Calculated properties

Formula & Symmetry & System & Method & Remark & Result \\
\hline
Ru substituting for Ti at the coincidence interface of C54 TiSi2(001) with Si-terminated 3C-SiC(111) & - & one solute atom per 0.59 nm², matched at 3:7 surface cells, rotated by 10.7°, SiC strained by 1.6% and 1%, with a the shortest axis and c the longest & RPBE & the same calculation in r2SCAN missed its lab check; an idealized interface, with no sites tried inside the SiC & Rice-Wang change in work of separation per solute atom, solute on the TiSi$_{2}$ fracture surface (negative if embrittling) 0.32 eV \\
Si2Cl6 adsorbed on Sc/Si-terminated ScSi(010) (axes c < a < b) & - & - & optB88-vdW//rev-vdW-DF2 & the same calculation in rev-vdW-DF2 missed its lab check; some starts fell apart, so it may be short-lived & energy of adsorption (negative = exothermic) -4.02 eV; formation energy relative to HCl(g), SiH$_{4}$(g) and H$_{2}$(g) -8.93 eV \\
dissociation of adsorbed SiClI$_{2}$ into adsorbed SiClI and I on Ni/Si-terminated NiSi(010) (b < a < c setting) & - & - & optB88-vdW//rev-vdW-DF2 & the same calculation in rev-vdW-DF2 missed its lab check; the barrier may be too low, as DFT didn't follow the whole path & forward activation barrier from the adsorbed reactant 0.10 eV \\
zinc-blende SiGe & F-43m & vanadium (V, which isn't a vacancy) on Si's site, an ordered alloy, charge -1, spin 1, about Td symmetry, nucleus: Si with 4 Ge at 2.39 to 2.40 Å, 7.87 Å from the atom with the most spin, mean of 12 alike & PBEsol on HSE06 geometries & - & integrated spin magnetization in the atom's Voronoi volume -0.002 electrons \\
gaseous SnMe3(SiMe3) & - & name: trimethyl(trimethylsilyl)tin & binary-encounter-Bethe (BEB) theory on G0W0 levels//ωB97X-D3(BJ) & not checked against measurements & peak position of the electron-impact ionization cross section 66 eV \\
interstitial O near the interface of Al2SiO5 on GaN(0001) & - & 5.4 Å into the GaN from interface 2, the N face, (000-1), of GaN against Al2SiO5, bonded to 4 Ga at charge +2, bonded to 3 Ga at charge -2, Fermi level at the VBM of GaN, against O2 molecules & r2SCAN & one site in one model; not checked against measurements & formation energy of the defect with charge q = 0 1.69 eV; formation energy of the defect with charge q = -1 4.44 eV; formation energy of the defect with charge q = -2 6.08 eV \\
gaseous As(OH)2 & - & name: dihydroxoarsenic & G0W0@ωB97X-D3(BJ)//ωB97X-D3(BJ) & not checked against measurements & ionisation energy of occupied level 7, counted from the highest, degenerate levels grouped 13.8 eV; ionisation energy of occupied level 8, counted from the highest, degenerate levels grouped 15.1 eV; ionisation energy of occupied level 9, counted from the highest, degenerate levels grouped 15.5 eV; ionisation energy of occupied level 10, counted from the highest, degenerate levels grouped 17.6 eV; ionisation energy of occupied level 11, counted from the highest, degenerate levels grouped 19.9 eV; ionisation energy of occupied level 12, counted from the highest, degenerate levels grouped 20.5 eV \\
partially F-terminated AlN(0001) (three F to every four top Al atoms) & - & surface Al atom (bonded to 3 N, and to O of the adsorbate; 1.8 Å below the adsorbate-free surface's top heavy atom) beside intact adsorbed H2O, θ = 1.00 nm⁻² & PBEsol ΔSCF on r2SCAN+rVV10 geometries & its lab check passed, but had no case like this; the slab has an unscreened polarization field; the slab's own field lowers the top's lines by roughly 0.55 eV against the substrate's; a bond of the surface opens & Al 2p3/2 CLS relative to the substrate component 0.27 eV \\
bare MgO (100) substrate & - & C atom (in C5HF6O2; bonded to H and 2 C) of reacted hexafluoroacetylacetone (enol) (split into C5HF6O2 (on Mg) and H (on O)), θ = 0.71 nm⁻² & r2SCAN ΔSCF on r2SCAN+rVV10 geometries & its lab check passed, but had no case like this; other products may be lower; less sure, as electrons probably drifted into a level that the hole pulls down & C 1s core-level binding energy (CLBE, from the surface's pre-adsorption vacuum level, aligned to one measured peak) 289.49 eV \\
hydroxylated m-ZrO$_{2}$($\bar{1}$11), 2.3 terminal OH, 2.3 bridging OH and 2.3 H$_{2}$O nm⁻² & - & etch step *Zr + *OH + HF(g) + NH3(g) → *Zr-F + H2O(g) + NH3(g) (HF turning OH into H2O, with NH3 as the proton's relay), A$_{cell}$ = 1.33 nm² & r2SCAN+rVV10 & not checked against measurements; a higher saddle may lie on the way; the saddle covers only a later part of the step & activation energy relative to the start of the reaction path 0.08 eV; barrier height relative to the separated reactants -2.14 eV \\
adsorbate-free GaAs(110) & - & etch step (*As)2(*AsH)GaF → the surface without it + GaF(g) (GaF leaving; once the site has reacted with 1 HF), A$_{cell}$ = 1.35 nm² & HSE06-D3(BJ)//r2SCAN+rVV10 & its k-points omit Γ, so the gap may be too wide & theoretical thin-slab energy gap before the reaction step, taking surface states into account 2.06 eV; slab HOMO energy vs. vacuum before the reaction step -5.92 eV; energy of the lowest unoccupied state of the initial slab, referenced to vacuum -3.86 eV; theoretical electronic gap of the thin product slab (surface states included, no gas-phase products present) 1.75 eV; E$_{HOMO}$ − E$_{vac}$ of the slab (after the step, any gaseous product desorbed) -5.64 eV; vacuum-referenced energy of the slab's lowest unoccupied state after reaction and desorption of any volatile product -3.89 eV \\
a-In–Ga–Zn–O with cation ratio In:Ga:Zn = 3:2:1 & - & Zn atom (bonded to 4 O; 3.05 Å from the defect) at an O vacancy (charge 0; the missing O was bonded to 2 In, 1 Ga and 1 Zn; nearest metals Ga at 1.5 Å, In at 2.1 Å, In at 2.6 Å, Zn at 2.9 Å and Zn at 3.0 Å) & LAK on r2SCAN geometries & such values missed their lab check; a learned potential made the glass & ⁶⁷Zn NMR quadrupolar coupling parameter C_Q 31.1 MHz \\
Ir(111), with a quarter layer of O in fcc hollows (2×2) & - & Br atom (in Br2Si; bonded to Si) of reacted SiBr4 (split into Br2Si (on Ir and O) and 2 × Br (on Ir)), coverage 0.98 per nm² & r2SCAN ΔSCF on r2SCAN+rVV10 geometries & not checked against measurements; other products may be lower & Br 3d5/2 binding energy shift relative to Br bonded to Si in gas-phase SiBr$_{4}$ (work function of the adsorbate-free surface added) -2.00 eV; Br 3d5/2 BE shift, initial-state part (adsorbate-free surface WF added, reference: Br bonded to Si in gas-phase SiBr$_{4}$) 0.06 eV; electronic relaxation part of the work-function-corrected bromine 3d5/2 XPS shift vs. Br attached to Si in SiBr$_{4}$ vapour (Φ of the adsorbate-free surface added) -2.06 eV \\
WC & P$\bar{6}$m2 & structure type WC, shear plane (10$\bar{1}$1), shear direction [$\bar{1}$2$\bar{1}$0], other σ$_{ij}$ = 0 & RPBE & the same calculation in r2SCAN missed its lab check & theoretical strength in shear τ$_{th}$ (first local maximum of the Cauchy stress) 34.5 GPa \\
MoSi$_{2}$ & I4/mmm & freestanding 1.19 nm thick membrane with (101) surface orientation, made, 12 atomic layers, Si termination top and bottom, bulk-truncated d$_{12}$(Si–Mo) = 0.99 Å, ordered F adatoms (7.4 nm⁻²) on the top face only & PBEsol on rescaled r2SCAN geometries & this method missed its lab check on elements' work functions & mean work function φ (upper and lower surfaces) 4.91 eV \\
a 4-atom Ta cluster on monolayer MoTe2 & - & lowest form found, unreacted with the surface & PBEsol & the same calculation in r2SCAN+rVV10 missed its lab check; rests on an intact structure that is metastable against reacting with the surface & per-atom dissociation energy of the supported cluster into isolated adatoms 2.87 eV; energy cost of splitting off one atom as an isolated adatom 4.10 eV \\
reaction Si2H6* → 2 SiH3* on Co/Si-terminated CoSi(100) precovered with 3.2 Me-amd per nm² & - & 1.56 nm² cell, Me-amd: N,N'-dimethylacetamidinate & rev-vdW-DF2 & this method missed its lab check on clean surfaces' barriers; the layer has a lower arrangement that the search missed; the saddle has no imaginary mode on a rigid slab; the clean surface's cell may differ in width & change in apparent activation energy relative to the clean surface, both measured from the gas phase 1.08 eV \\
zinc-blende CdTe & F$\bar{4}$3m & point defect Ti$_{\mathrm{i}}$, μ$_{i}$ = μ$_{i}$(pure element) for every species & HSE06 & a lower state may be missing; a hybrid suits this metal reservoir poorly; not checked against measurements & E$_{form}$ (E$_{F}$ at midgap) 0.47 eV; equilibrium charge state for a mid-gap Fermi level 2 e; E$_{form}$ at the VBM (q = +3) -1.34 eV; E$_{form}$ at the VBM (q = +2) -1.11 eV; E$_{form}$ at the VBM (q = +1) 0.06 eV \\
single Hf adatom at a close-packed step on the Ni(100) surface & - & - & RPBE & the same calculation in r2SCAN+rVV10 missed its lab check on metal adatoms; one such structure, met by chance & adsorption energy vs. the gas-phase atom in the incorporated or restructured geometry -7.009 eV \\
amorphous In-Zn-O with In:Zn = 1:1 & - & O atom (bonded to 2 In and 2 Zn; 3.98 Å from the defect) at interstitial H (charge -1; as H on metal; nearest metals In at 1.9 Å, In at 2.0 Å, In at 2.6 Å, In at 3.2 Å and In at 3.5 Å) & r2SCAN & not checked against measurements; a learned potential made the glass; usually not the lowest form at this charge; without the cell's charged background, about 0.2 eV higher per unit of positive charge; with the core hole its sign may differ & initial-state oxygen 1s core-electron binding energy minus its mean value in the film without defects 0.15 eV; initial-state O 1s core-level binding energy shift relative to the same atom in the defect-free structure -0.01 eV \\
clean β-Ga$_{2}$O$_{3}$(010) surface & - & surface Ga atom (bonded to 4 O; level with the adsorbate-free surface's top heavy atom; one of 2 alike) beside intact adsorbed HCOOH, θ = 0.73 nm⁻² & HSE06 ΔSCF on r2SCAN+rVV10 geometries & its lab check passed, but had no case like this; the surface is metastable, as it has a lower form; its calibration, in a metal, may not carry over; at best metastable, as a reacted form is lower; a bond of the surface opens & Ga 2p3/2 core-level binding energy (CLBE, from the surface's pre-adsorption vacuum level, aligned to one measured peak) 1123.28 eV \\
V_Si–H complex near the interface of Si$_{4}$O$_{5}$N$_{2}$ on Si(001) & - & depth in Si = 1.0 Å, relative to interface 1 & TASK & one site in one model; one charge is only metastable; the passivant doesn't stay bonded at the defect; the defect moves or rebonds away from this site; the same calculation in HSE06 missed its lab check & thermodynamic charge-state transition energy (+2/+1) from the top of the silicon valence band -2.16 eV \\
MoN & Pnma & vacancy-assisted Zr migration, substituting for Mo, with an Mo vacancy partner, cell setting b < c < a & r2SCAN & not checked against measurements; the perfect host can distort, which makes this less sure; a structure wasn't relaxed in its final electronic state; activation energies built on it missed their lab check & E$_{m}$ along [010] 3.19 eV; upper bound on the migration barrier within the (100) plane 3.31 eV; upper bound on the 3D migration barrier 3.37 eV; highest transition-state energy among the impurity hops, referenced to the ground-state impurity–vacancy complex 2.64 eV \\
polar orthorhombic (Pca21) HfO2 with La on 6.25% of the cation sites and H on 3.12% of the anion sites & - & stress-free, one quasi-random Hf30La2O62H2 cell, lowest unconstrained path found for polarization reversal in 32 formula units & PBEsol & not checked against measurements & switching barrier E$_{b}$ 40.3 meV per formula unit \\